According to transition-state theory on rev-vdW-DF2//r2SCAN+rVV10, MoF6 adsorbed on a full inhibitor layer of trimethoxy(propyl)silane (bound by Si(nPr)(OMe)3 → SiC5H13O2* + CH2O* + ½ H2; 2.0 per nm²), less one molecule per cell, on bare Mo(110) (1.54 nm² cell, gas at 10 Pa) (remark: not checked against measurements; the reference layer relaxed to a lower form; with estimated vibrations) has a log10 of the equilibrium fractional coverage by the intact molecule, ignoring reactions (400 °C) of 0.0.
According to r2SCAN+rVV10, the reaction Ru(dmpd)* + H2 → RuH(dmpd)* + H* (with that H on an atom that held the fragment) on Cu2O(100) with 5.6 bridging OH per nm² (a model of copper's native oxide), carrying the product of O-H* + Ru(dmpd)2 → O-Ru(dmpd)* + Hdmpd (supercell area of 1.43 nm²) (remark: not checked against measurements; a higher saddle may lie on the way; an unconfirmed saddle; the precursor's own reaction is doubtful; the reference surface relaxed to a lower form) has a transition-state energy (relative to the separated reactants) of 0.71 eV.
According to rev-vdW-DF2//r2SCAN+rVV10, the reaction Y(MeCp)3 → C18H20Y* + H* (by C-H scission; Y(MeCp)3 = tris(methylcyclopentadienyl)yttrium) at a full inhibitor layer of aniline (bound by aniline → C6H6N* + ½ H2; 2.7 per nm²), less one molecule per cell, on pristine W(110) (supercell area of 1.48 nm²) (remark: not checked against measurements) has a reaction energy (from the separated reactants to the adsorbed products) of -1.59 eV.
According to transition-state theory on optB88-vdW//r2SCAN+rVV10, the reaction HfCp(NMe2)3 → Hf(C5H5)(NMe2)2* + NMe2* (HfCp(NMe2)3 = (cyclopentadienyl)tris(dimethylamido)hafnium) at a full inhibitor layer of octylphosphonic acid (bound by OctPO3H2 → PC8H18O3* + ½ H2; 5.7 per nm²), less one molecule per cell, on pristine Ru(0001) (1.57 nm² surface unit cell, gas-phase pressure of 10 Pa) (remark: not checked against measurements; a surface atom is drawn up, over an unknown barrier; from a constrained structure, not a true saddle; the final products' energy is unknown; the reference layer relaxed to a lower form; with estimated vibrations) has a log10 of the net rate per site in s⁻¹, ignoring competing reactions (150 °C) of -88.0, a log10 of the net rate per site in s⁻¹, ignoring competing reactions (250 °C) of -72.5 and a log10 of the net rate per site in s⁻¹, ignoring competing reactions (350 °C) of -62.0.
At the rev-vdW-DF2//r2SCAN+rVV10 level, the reaction O-H* + WOCl4 → O-WOCl3* + HCl at a full inhibitor layer of aniline (bound by aniline + OH* → C6H6N* + H2O; 4.5 per nm²) on a-Al₂O₃ with an OH site density of 7.2 sites/nm² (supercell area of 1.11 nm²) (remark: not checked against measurements; from a constrained structure, not a true saddle; its electronic state is in doubt; one patch of a glass that a learned potential made; the slab has a lower form) shows a transition-state energy (relative to the separated reactants) of 3.83 eV, an activation barrier (from the adsorbed state) of 4.30 eV and a shift of the transition-state energy by the inhibitor (inhibited less uninhibited surface, each at its best site) of 4.91 eV.
According to transition-state theory on optB88-vdW//r2SCAN+rVV10, the reaction [C4H10O3P]* + Ru(tmm)(CO)3 → [C4H10O3P]Ru(tmm)(CO)2* + CO (Ru(tmm)(CO)3 = tricarbonyl(trimethylenemethane)ruthenium) at a full inhibitor layer of butylphosphonic acid (bound by BuPO3H2 → PC4H10O3* + ½ H2; 4.8 per nm²) on pristine Pt(111) (1.67 nm² surface unit cell, gas-phase pressure of 10 Pa) (remark: not checked against measurements; an unconfirmed saddle; with estimated vibrations) has a log10 of the net rate per site in s⁻¹, ignoring competing reactions (150 °C) of -15.4, a log10 of the net rate per site in s⁻¹, ignoring competing reactions (250 °C) of -12.8 and a log10 of the net rate per site in s⁻¹, ignoring competing reactions (350 °C) of -11.0.
According to optB88-vdW//r2SCAN+rVV10, the reaction Hf(NMe2)4 → Hf(NMe2)3* + NMe2* (Hf(NMe2)4 = tetrakis(dimethylamido)hafnium) at a full inhibitor layer of butanethiol (bound by BuSH → C4H9S* + H*; 4.4 per nm²), less one molecule per cell, on unpassivated (010)-oriented NiSi (Pnma axes, with b the smallest lattice constant) (supercell area of 1.13 nm²) (remark: not checked against measurements; from a constrained structure, not a true saddle; the reference layer relaxed to a lower form; the slab has a lower form) has a transition-state energy (relative to the separated reactants) of 2.78 eV and a shift of the transition-state energy by the inhibitor (inhibited less uninhibited surface, each at its best site) of 4.77 eV.
According to r2SCAN+rVV10, the reaction [C4H9S]* + Y(MeCp)3 → MeCp* + [C4H9S]Y(MeCp)2 (Y(MeCp)3 = tris(methylcyclopentadienyl)yttrium) at a full inhibitor layer of butanethiol (bound by BuSH → C4H9S* + ½ H2; 5.6 per nm²), less one molecule per cell, on bare TiN(100) surface (supercell area of 1.78 nm²) (remark: not checked against measurements; from a constrained structure, not a true saddle; the reference layer relaxed to a lower form) has a transition-state energy (relative to the separated reactants) of 3.68 eV.
According to optB88-vdW//r2SCAN+rVV10, the reaction Ru(tmm)(CO)3 → C7H5O3Ru* + H* (by C-H scission, and then H2O leaves to the gas; Ru(tmm)(CO)3 = tricarbonyl(trimethylenemethane)ruthenium) at a full inhibitor layer of butanethiol (bound by BuSH + OH* → C4H9S* + H2O; 5.7 per nm²), less one molecule per cell, on native oxide of Co metal (wurtzite CoO(0001) model, 5.7 bridging OH groups per nm²) (supercell area of 1.40 nm²) (remark: not checked against measurements; this method nearly closes the oxide's gap) has a reaction energy (from the separated reactants to the adsorbed products) of 1.79 eV and a reaction energy (from the separated reactants to the separated products) of 2.02 eV.
According to transition-state theory on optB88-vdW//r2SCAN+rVV10 (no better than guessing on published processes), the initial uptake of tricarbonyl(2,3-dimethylbutadiene)ruthenium with no inhibitor on bare cubic TaN(100), distorted versus methylated amorphous SiO2 (a model of SiOCH), with 2.8 Si-CH3 and 1.4 OH per nm² (precursor at 10 Pa) (remark: r2SCAN+rVV10 missed its lab check on sticking probabilities; first steps on ideal surfaces, not a film's selectivity; one patch of a glass that a learned potential made; the limits are for a further step that takes 1 s or no time; the slab may have a lower form; this approach missed its lab check on selectivity; uptake on SiOCH may be too low; uptake on TaN(100) may be too high) has a lower limit of log10 of the uptake rate on TaN(100) over that on SiOCH (250 °C) of 9.7, a lower limit of log10 of the uptake rate on TaN(100) over that on SiOCH (350 °C) of 9.2, a upper limit of log10 of the uptake rate on TaN(100) over that on SiOCH (250 °C) of 11.5 and a upper limit of log10 of the uptake rate on TaN(100) over that on SiOCH (350 °C) of 11.7.
At the transition-state theory on optB88-vdW//r2SCAN+rVV10 level, the reaction Mo(PhEt)2 → Mo(PhEt)* + PhEt (Mo(PhEt)2 = bis(ethylbenzene)molybdenum) on amorphous Si3N4 with 4.3 F and 4.3 NH per nm² (1.16 nm² cell, gas at 10 Pa) (remark: r2SCAN+rVV10 missed its lab check on sticking probabilities; a lower path may exist; a structure isn't fully relaxed; an upper limit; from a constrained structure, not a true saddle; its edge-sharing tetrahedra may be unusually reactive; one patch of a glass that a learned potential made; the slab has a lower form; with estimated vibrations) shows a log10 of the reaction probability per collision (250 °C) of -15.9.
At the optB88-vdW//r2SCAN+rVV10 level, the reaction RuEt(CO)2* + H2 → RuH(CO)2* + C2H6 on hydroxylated monoclinic ZrO2(-111), with 4.5 bridging OH per nm², carrying the product of O-H* + RuCpEt(CO)2 → O-RuEt(CO)2* + CpH (supercell area of 1.33 nm²) (remark: not checked against measurements; the reference surface relaxed to a lower form) shows a reaction energy (from the separated reactants to the adsorbed products) of -0.65 eV, a reaction energy (from the separated reactants to the separated products) of -0.26 eV, a reaction energy (from the separated reactants to the separated products, with the surface annealed) of -0.57 eV and a desorption energy of the gaseous product of 0.39 eV.
At the optB88-vdW//r2SCAN+rVV10 level, the reaction O-[C3H9Si]* + CoCp(CO)2 → O-Co(CO)2* + [C3H9Si]C5H5 (CoCp(CO)2 = dicarbonyl(cyclopentadienyl)cobalt) at a full inhibitor layer of (dimethylamino)trimethylsilane (bound by SiMe3(NMe2) + H* → SiC3H9* + C2H7N; 2.8 per nm²), less one molecule per cell, on a-SiO₂ with an OH site density of 4.1 sites/nm² (supercell area of 1.45 nm²) (remark: not checked against measurements; from a constrained structure, not a true saddle; one patch of a glass that a learned potential made; the slab has a lower form) shows a transition-state energy (relative to the separated reactants) of 3.35 eV and an activation barrier (from the adsorbed state) of 4.19 eV.
At the transition-state theory on optB88-vdW//r2SCAN+rVV10 level, the reaction Hf(MeCp)2Me(OMe) → C14H19HfO* + H* (by C-H scission; Hf(MeCp)2Me(OMe) = methoxo(methyl)bis(methylcyclopentadienyl)hafnium) on bare NiAl(110) surface (0.92 nm² surface unit cell, gas-phase pressure of 10 Pa) (remark: r2SCAN+rVV10 missed its lab check on sticking probabilities) shows a Arrhenius activation energy of the reaction from the adsorbed state (250 °C) of 1.04 eV, a log10 of the rate constant of the reaction from the adsorbed state in s⁻¹ (250 °C) of 2.7, a log10 of the reverse rate constant in s⁻¹ (250 °C) of 6.2 and a log10 of the reaction probability per collision (250 °C) of -5.7.
According to transition-state theory on rev-vdW-DF2//r2SCAN+rVV10, the reaction O-H* + Ru(tmm)(CO)3 → O-Ru(CO)3(tmm·H)* (Ru(tmm)(CO)3 = tricarbonyl(trimethylenemethane)ruthenium) on hydroxylated (1̄11) surface of monoclinic HfO₂ with terminal and bridging OH coverages of 2.3 and 2.3 nm⁻², respectively (1.31 nm² surface unit cell, gas-phase pressure of 10 Pa) (remark: this method missed its lab check on sticking probabilities; a lower path may exist; includes a surface proton's move; the adsorbed and transition states count from slightly different forms of the surface; the product can fall back, so it assumes a further step that takes 1 s; the reference surface relaxed to a lower form; the surface rearranged as it relaxed; with estimated vibrations) has a log10 of the net rate per site in s⁻¹, ignoring competing reactions (150 °C) of -12.5, a log10 of the net rate per site in s⁻¹, ignoring competing reactions (250 °C) of -13.0, a log10 of the net rate per site in s⁻¹, ignoring competing reactions (350 °C) of -13.4 and a log10 of the net rate per site in s⁻¹, ignoring competing reactions (450 °C) of -13.6.
At the rev-vdW-DF2//r2SCAN+rVV10 level, an inhibitor layer of trimethoxy(propyl)silane (bound by Si(nPr)(OMe)3 → SiC6H15O3* + ½ H2) on pristine Co(0001) (supercell area of 1.47 nm²) (remark: r2SCAN+rVV10 missed its lab check on layers' densities and losses; a molecule has in effect broken) shows a saturation coverage (until sites run out or further molecules gain over 0.5 eV less than the first) of 1.4 molecules per nm².